Q: What does r²SCAN molecular dynamics give for a recoiling Te atom in antimony(III) telluride (tetradymite, 3 Sb neighbours, 140 atoms, 0 K, r2SCAN+rVV10 lattice, kick ~3° from a bond line, directed toward the bonded atom, 3° off the nearest bond, θ = 53° from c, impact parameter 0.2 Å at the Sb atom 3.0 Å downstream) (remark: not checked against measurements; may depend on the cell's size, as an interstitial ended nearer an image of its vacancy; a replacement chain ran right across the periodic cell, so a large crystal's damage may differ)?
A: The E_stored (relaxed defects, E_PKA = 35.7 eV) is 4.36 eV.

Task: estimate the r²SCAN molecular dynamics result for a recoiling Hf atom in hafnia (baddeleyite-type P2_1/c (a < b < c, β = 99°), 7-fold coordinated by O, 192 atoms, T = 0 K, PKA direction [-1 -0.09 0.02], 47° from the direction toward a bonded neighbour, passing 0.8 Å from the O atom 3.5 Å ahead) (remark: not checked against measurements).
Answer: E_stored (relaxed defects, E_PKA = 51.4 eV) 11.92 eV

Q: What does RPBE on r²SCAN geometries give for a recoiling N atom in disilicon dinitride oxide (sinoite, lattice axes ordered c < b < a, site with 3 bonds to Si, 200-atom cell, 0 K, primary knock-on directed roughly 3° off [-100], 76° from the nearest bond direction, line passing 0.2 Å from the N atom 3.9 Å ahead, single MD trajectory, recoil energy 18.8 eV) (remark: not checked against measurements)?
A: The stored defect energy after relaxation is 7.49 eV.

Task: estimate the r²SCAN molecular dynamics result for a recoiling C atom in silicon carbide (F-43m) ([-0.2 -1 -0.57] recoil in a 184-atom cell at 0 K, 4-fold Si coordination, launched 29° from the vector to a bonded neighbour, initial line of flight passing 0.9 Å from the Si atom 1.6 Å ahead) (remark: not checked against measurements).
Answer: E_stored (relaxed defects, E_PKA = 35.7 eV) 6.41 eV, E_stored (relaxed defects, E_PKA = 61.6 eV) 9.56 eV, E_stored (relaxed defects, E_PKA = 81 eV) 11.70 eV and E_stored (relaxed defects, E_PKA = 88.7 eV) 11.66 eV